DFT results

Crystal  Space group  Case  Functional  Highest principal lattice thermal conductivity (LTC) at room temperature from an r2SCAN phonon BTE calculation [W m⁻¹ K⁻¹]  Mean κ$_{lat}$ at room temperature with no phonon–isotope scattering (r2SCAN phonon BTE) [W m⁻¹ K⁻¹]  Γ$_{4ph}$/Γ$_{total}$ of heat-carrying phonons at room temperature (r2SCAN, BTE) [%]  Λ at κ$_{cum}$/κ$_L$ = 0.5 (r2SCAN phonon BTE, 300 K) [nm]  Phononic thermal conductivity κ$_{ph}$ parallel to the crystallographic a axis at room temperature from the BTE at the r2SCAN level [W m⁻¹ K⁻¹]  Phonon thermal conductivity along b at room temperature from r²SCAN Boltzmann transport calculations [W m⁻¹ K⁻¹]
GeMgP$_2$  P-4m2, #115  temperature: 300  r²SCAN  34.84  32.81  7.5  104.5  34.84  34.84